First-principles data

| Compound | Method | Energy difference for the hop (final minus initial) [eV] | Migration energy [eV] |
|---|---|---|---|
| Al hopping along O-Si⁴⁺-O in amorphous SiO2, model A (around 79: Si-O-Si 137° and 138°) | hybrid DFT (HSE06) | 0.184 | 2.03 |
| H hopping along O-Al(for Si⁴⁺)-O in amorphous SiO2, model A (around 12: Si-O-Si 123° and 154°) | HSE06 (CP2K, on relaxed structures) | 0.356 | 0.814 |
| O hopping along O-Si⁴⁺-O in amorphous SiO2, model A (around 76: Si-O-Si 137° and 158°) | PET-MAD (a learned potential) | 0.543 | 1.82 |
| Si⁴⁺→O→Al hop of Se in Al-substituted a-SiO2 (Al on Si⁴⁺ site, model B, across no. 2, θ(Si–O–Si) = 117°) | r2SCAN (VASP, on a learned potential's structure) | -0.865 | 0.15 |
| interfacial Li migration in Si(110)/SiO2 (model H, O-Si⁴⁺-O path around site 5, θ(Si-O-Si) = 114°, 134°) | hybrid DFT (HSE06) | -0.0299 | 0.214 |
| Si hopping along Si³⁺-NH(for O)-Si⁴⁺ at a Si(110)/SiO2 interface, model D (across 3: Si-O-Si 125°) at +2.0% strain | HSE06 (CP2K, on relaxed structures, test path: True) | 0.598 | 1.76 |
| O hopping along Si³⁺-CH2(for O)-Si⁴⁺ in amorphous SiO2 with an oxygen vacancy (across 38: Si-O-Si 148°) | PET-MAD (a learned potential) | 0.337 | 1.62 |
| B hop via Si2+–O–Si4+ (Si(001)/SiO2 interface, model B, crossing 20, θ(Si–O–Si) = 149°) | PET-MAD (a learned potential) | 0.123 | 0.896 |